Computed values

Formula	Symmetry	System	Method	Result
Zn2STe	P3m1	-	PET-OMat-S (machine-learned potential)	volume 24.8 Å³/atom
CoPd	Pmmn	(100) surface plane, 7.9 Å film	GGA-PBEsol	surface energy 2.13 J/m2